DFT-r2SCAN run on Ga₂GeO₅ in No. 12, temperature: 300 finished: r2SCAN BTE 4ph share of heat-carrying phonon scattering at room temperature = 4 %, κ-weighted median phonon MFP (r2SCAN, BTE, 300 K) = 56.7 nm
r2SCAN+rVV10 run on TaOIBr in No. 12, temperature: 300 finished: r2SCAN BTE 4ph share of heat-carrying phonon scattering at room temperature = 12 %, κ-weighted median phonon MFP (r2SCAN, BTE, 300 K) = 39.9 nm
DFT-r2SCAN run on LaAcO₃ in No. 156, temperature: 300 finished: r2SCAN BTE 4ph share of heat-carrying phonon scattering at room temperature = 12 %, κ-weighted median phonon MFP (r2SCAN, BTE, 300 K) = 17.8 nm
DFT-r2SCAN run on TiO₂-II, temperature: 300 finished: r2SCAN BTE 4ph share of heat-carrying phonon scattering at room temperature = 7 %, κ-weighted median phonon MFP (r2SCAN, BTE, 300 K) = 21.5 nm
DFT-r2SCAN run on LaZnPO in No. 129, temperature: 300 finished: r2SCAN BTE 4ph share of heat-carrying phonon scattering at room temperature = 6 %, κ-weighted median phonon MFP (r2SCAN, BTE, 300 K) = 28.8 nm
DFT-r2SCAN run on Be₂PtSe₃ in No. 115, temperature: 300 finished: r2SCAN BTE 4ph share of heat-carrying phonon scattering at room temperature = 6 %, κ-weighted median phonon MFP (r2SCAN, BTE, 300 K) = 114.9 nm
DFT-r2SCAN run on BaIn₂Te₄ in No. 66, temperature: 300, grain: 50 finished: r2SCAN BTE 4ph share of heat-carrying phonon scattering at room temperature = 9 %, κ-weighted median phonon MFP (r2SCAN, BTE, 300 K) = 25.3 nm, κ_L/κ_L,bulk for a grain size of 50 nm (r2SCAN, 300 K) = 62 %
DFT-r2SCAN run on beta-TaON in No. 14, temperature: 300 finished: r2SCAN BTE 4ph share of heat-carrying phonon scattering at room temperature = 3 %, κ-weighted median phonon MFP (r2SCAN, BTE, 300 K) = 68.8 nm